Computed values

Formula, System, Functional, Remark, Defect level (+3/0) above EV of a-La₂O₃ [eV]
an O vacancy with added NH near the interface of amorphous La2O3 on amorphous SiO2, 0.5 Å into the amorphous La2O3 from interface 1, HISS, one site in one model; the passivant doesn't stay bonded at the defect; an unsure charge correction; its depth differs with its charge; the same calculation in HSE06 missed its lab check, 2.12